Calculated properties

PET-OMAD-S (machine-learned potential) run on B2 ruthenium monoaluminide (Pm-3m), substitutional Si impurity at the Al site (SiAl), site fraction 1/16 finished: substitution energy = -0.65 eV
PET-MAD-S 1.6+D3(BJ) (machine-learned potential) run on MoWS4 (R3m), substitutional P impurity at the S site (PS) (site 3 of 4), biaxial ε_∥ = +1% on (0001), doping level 1/16 finished: substitution energy = 1.57 eV
MACE-MPA-0 (machine-learned potential) run on chalcopyrite silver selenogallate, substitutional Zn impurity at the Ag site (ZnAg), site fraction 1/8 finished: substitution energy = -0.48 eV
r2SCAN+rVV10 run on TaWS2Se2 (P-6m2), Bi substituting for Se, 1 in 8 (remark: doubtful: it includes the strain energy of another functional's geometry) finished: substitution energy = 2.36 eV
LDA run on Si2CGe (R3m), substitutional Ga impurity at the Si site (GaSi) (3-fold site), site fraction 1/14 (remark: doubtful: it includes the strain energy of another functional's geometry) finished: substitution energy = -0.98 eV
PBE+D3(BJ) run on Zr2HfS2Se4 (P3m1), substitutional Bi impurity at the Se site (BiSe) (site 3 of 4), site fraction 1/16 finished: substitution energy = 2.47 eV
PET-OMat-S (machine-learned potential) run on Ta3HfC4 (Pm-3m), substitutional N impurity at the C site (NC) (next to 6 Ta), site fraction 1/16 finished: substitution energy = -0.89 eV
PBE run on W3Mo2 (I4/mmm), Ta substituting for Mo, 1 in 10 (remark: doubtful: it includes the strain energy of another functional's geometry) finished: substitution energy = -0.56 eV
PBEsol run on Ge5Si3 (Pmm2), substitutional As impurity at the Ge site (AsGe) (next to 4 Ge), site fraction 1/20 finished: substitution energy = 0.59 eV
PBE run on SrMg2FeH8 (P-3m1), Bi substituting for Mg, 1 in 6 finished: substitution energy = 3.82 eV
PET-OMat-S (machine-learned potential) run on W2SSe3 (P3m1), substitutional Sb impurity at the W site (SbW) (next to 3 S and 3 Se), site fraction 1/8 (remark: doubtful: it includes the strain energy of another functional's geometry) finished: substitution energy = 4.50 eV
optB88-vdW run on Pt4Se5Te3 (P3m1), substitutional Cl impurity at the Te site (ClTe) (site 1 of 3), site fraction 1/9 (remark: doubtful: it includes the strain energy of another functional's geometry) finished: substitution energy = -0.24 eV
PET-OMAD-S (machine-learned potential) run on Ti2ZrN3 (C2/m), substitutional Nb impurity at the Zr site (NbZr), site fraction 1/5 finished: substitution energy = 1.21 eV
LDA run on GaInAs2 (P3m1), Cd substituting for In (site 1 of 2), 1 in 8 finished: substitution energy = 0.57 eV
PW91 run on HfZr4N5 (I4/m), O substituting for N (next to 2 Hf and 4 Zr), 1 in 20 (remark: doubtful: it includes the strain energy of another functional's geometry) finished: substitution energy = -1.01 eV
LDA run on PtMg2O4 (Imma), substitutional Ag impurity at the Mg site (AgMg) (4-fold site), site fraction 1/8 finished: substitution energy = 6.07 eV
PBE+D3(BJ) run on C5Si (P3m1), Al substituting for C (site 5 of 5), under +0.75% of biaxial strain in the (0001) plane ({111} on the underlying cubic axes), 1 in 45 (remark: doubtful: it includes the strain energy of another functional's geometry) finished: substitution energy = 3.05 eV
PBE run on NiS (nickel sulphide) (P-3m1), substitutional Cl impurity at the S site (ClS), site fraction 1/18 finished: substitution energy = 0.35 eV
SevenNet-0 (machine-learned potential) run on TaAs (tantalum monoarsenide) (I41md), substitutional Sn impurity at the As site (SnAs), site fraction 1/18 finished: substitution energy = 1.62 eV
r2SCAN run on Hf2Ta3NbN6 (P-6m2), W substituting for Nb, 1 in 4 (remark: doubtful: it includes the strain energy of another functional's geometry) finished: substitution energy = 2.31 eV
LDA run on Na2SiO3 (disodium metasilicate) (Cmc21), substitutional Cl impurity at the O site (ClO) (4-fold site), site fraction 1/18 (remark: doubtful) finished: substitution energy = 6.55 eV
PET-MAD-S 1.6 (machine-learned potential) run on Cu2HgSiSe4 (I-4), B substituting for Si, 1 in 4 finished: substitution energy = 1.05 eV
PW91 run on TiHf3C2N2 (P4mm), substitutional S impurity at the N site (SN) (next to 2 Hf and 4 Ti), site fraction 1/8 (remark: doubtful: it includes the strain energy of another functional's geometry) finished: substitution energy = 1.21 eV
r2SCAN run on LiC6 (Cmmm), substitutional B impurity at the C site (BC), site fraction 1/24 (remark: doubtful: it includes the strain energy of another functional's geometry) finished: substitution energy = -0.90 eV